Computed values

With evGW0@r2SCAN, we obtain for Cd3Zn3TeS3Se2 (Cm, No. 8) a calculated smallest direct gap of 1.894 eV.

Calculations on RhSnS (P2_1/c, No. 14) with MS-PBEl yield a calculated smallest direct gap of 0.560 eV.

With rVV10, we obtain for HgMoO4 (I41/a) a calculated smallest direct gap of 1.681 eV.

Calculations on Zr2Sn3S2Se8 (P3m1, No. 156) with LC-ωPBE yield a calculated smallest direct gap of 6.185 eV.

With HSE06, we obtain for SrGaAlSe4 (P4/nbm, No. 125) a calculated smallest direct gap of 3.080 eV.

Calculations on Zr3Pt2NiGe3 (P3m1) (+1% biaxial strain in the (11-20) plane) with HSE06 yield a calculated smallest direct gap of 1.746 eV, a hole mass (harmonic mean over directions) of 0.432 m_e, an energy relative to the unstrained cell of 3.192 meV/atom and a mean in-plane stress, positive in tension of 2.718 GPa.

With PBEsol+D3(BJ), we obtain for KMgBiI6 (P312, No. 149) (ε_biax = +1.5% in the (0001) plane) a calculated smallest direct gap of 2.825 eV.

With evGW@r2SCAN, we obtain for Cd4Zn4Se7Te (Pmm2) (+4.5% shear strain between [001] and [100]) a calculated smallest direct gap of 1.602 eV.